GaGe6As (#121); HSE; calculated lowest direct bandgap: 0.58 eV; density ρ: 5.20 g/cm3; decomposition energy ΔE_d (compound minus competing phases): 90 meV per atom
LiBe5NOF12 (#1); HSE; calculated lowest direct bandgap: 4.68 eV
TiRuSi2Se6 (R3); HSE; calculated lowest direct bandgap: 1.55 eV
Cu3HfTa3O11 (#9); r2SCAN+U; calculated lowest direct bandgap: 2.59 eV